{"compound": "SrTiO3/CaTiO3 superlattice (perovskite structure, (001) orientation)", "system": "alternating 1 and 1 cation planes, zero stress", "method": "r2SCAN+rVV10", "remark": "not checked against measurements", "total energy relative to the perovskite end members (0.5 SrTiO3 + 0.5 CaTiO3) [meV per formula unit]": 70.4}